Calculated properties

Within r2SCAN+D3(BJ), monoclinic InSbSeTe<sub>2</sub> (C2/m) (+3% strain along the [010] axis, no transverse cell relaxation) is found to have a strain energy per atom of 5.748 meV/atom and a uniaxial stress σ (positive in tension) of 1.945 GPa.
Within optB88-vdW, orthorhombic InGa<sub>2</sub>Ge (Pmmm) is found to have a computed electronic band gap of 0.0 eV.
Within r2SCAN, HfZrRu2As2 (P-4m2) is found to have a computed electronic band gap of 0.0 eV.
tetragonal Y<sub>3</sub>LuCo<sub>4</sub>C<sub>4</sub> (I-42m) was studied in HSE06, where its D(E) averaged from about 0.4 eV below to about 0.4 eV above E<sub>F</sub> equals 0.315 states/eV per atom, its spin polarisation near the Fermi level equals -31.10 % and its largest atomic spin magnetic moment equals 2.018 μ_B.